Simulation summary

| Crystal | Space group | System | Theory | Remark | Result |
|---|---|---|---|---|---|
| orthorhombic TaMoO4 | Cmmm | (100) surface, 6.9 Å thick film | DFT-PBEsol | - | workfunction 4.5 eV |
| trigonal Pt2Ge | P31m | - | DFT-HSE06 | - | density of states N(E) averaged over approximately EF ± 0.4 eV 0.179 states/eV per atom |
| Y5Ru4Ga | P4/mmm | (110) surface, 9.6 Å film | WC | doubtful: it includes the strain energy of another functional's geometry | surface energy per unit area 1.7 J m-2 |
| tetragonal CaGa2Al2 | P4/nmm | (100) surface, 8.6 Å thick film | r²SCAN+rVV10 | - | calculated band gap 0.0 eV |
| tetragonal NbIr4Al5 | P4/mmm | (101) surface, 8.7 Å thick film | DFT-HSE06 | doubtful: it includes the strain energy of another functional's geometry | surface energy per unit area 2.9 J m-2 |
| Ta4NbW11 | P-4m2 | neutral W vacancy (site 3 of 7), 32-atom cell | DFT-r2SCAN | - | mean radial displacement of the defect's first coordination shell (positive outward) -0.028 angstrom; maximum change in position of a host atom 0.117 angstrom |
| orthorhombic Ti5NbAl6 | Immm | neutral point defect V_Al (next to 4 Al, 1 Nb and 7 Ti), supercell of 36 atoms | DFT-r2SCAN | - | mean radial displacement of the defect's first coordination shell (positive outward) 0.006 angstrom; maximum change in position of a host atom 0.028 angstrom |
| orthorhombic GdSeO3Cl | Pnma | - | BEEF-vdW | - | maximum local spin moment 6.758 μB |
| orthorhombic CuAgP2Se2 | Pmc21 | - | WC | - | density of states N(E) averaged over approximately EF ± 0.4 eV 0.192 states/eV per atom |
| trigonal Hf2Zr3N4 | P-3m1 | (10-10) surface, 8.3 Å thick film | DFT-PBEsol | - | workfunction 3.7 eV |
| monoclinic Sn4Ge6S2Te5Se3 | Pm | - | MACE-MPA-0 (machine-learned potential) | - | formation energy per atom -0.2 eV per atom |
| trigonal HfTi2SiC4 | P3m1 | - | r²SCAN+rVV10 | - | electron effective mass 0.66 mₑ |
| monoclinic ordered Mg2.5Zn0.5In | C2/m | neutral point defect Zn_In, supercell of 32 atoms | DFT-r2SCAN | - | mean radial displacement of the defect's first coordination shell (positive outward) -0.060 angstrom; maximum change in position of a host atom 0.098 angstrom |
| orthorhombic CrIr | Cmmm | (100) surface, 5.7 Å thick film | DFT-r2SCAN | doubtful | density of states N(E) averaged over approximately EF ± 0.2 eV 0.784 states/eV per atom; spin polarisation in the vicinity of the Fermi level -4.92 %; maximum local spin moment 3.151 μB |
| tetragonal EuAu2Ge2 | I4/mmm | - | DFT-HSE06 | doubtful: it includes the strain energy of another functional's geometry | formation energy per atom -0.5 eV per atom |
| tetragonal ordered Hf0.2Ti0.8N | I4/mmm | point defect Zr_Hf, site fraction 1/5 | TM | doubtful: it includes the strain energy of another functional's geometry | ΔE_sub 0.3 eV |